Simulation summary

a-InGaZnO₄ at a low density of 4.75 g/cm³, Zn atom (bonded to 4 O; 3.88 Å from the defect) at interstitial H (charge +1; as a hydroxyl; nearest metals In at 2.6 Å, In at 2.6 Å, In at 3.0 Å, Ga at 3.0 Å and Zn at 3.3 Å)
functional: LAK on r2SCAN geometries
remark: such values missed their lab check; a learned potential made the glass
quadrupole coupling C_Q of ⁶⁷Zn: -27.1 MHz